In_Sb (3-fold site) in KV3Sb5 in P6/mmm (1 of 15 replaced) was studied in HISS, where its N(E) within ~0.4 eV of E_F equals 0.417 states/eV per atom.
Within vdW-DF2, Ga2AlN2As in P3m1 is found to have a N(E) within ~0.4 eV of E_F of 0.110 states/eV per atom.
SrMgIrGe2 in I-4m2 was studied in vdW-DF2, where its N(E) within ~0.4 eV of E_F equals 0.553 states/eV per atom.
BaSrZn2SiSn in P3m1 was studied in HSE06 hybrid DFT, where its N(E) within ~0.4 eV of E_F equals 0.223 states/eV per atom.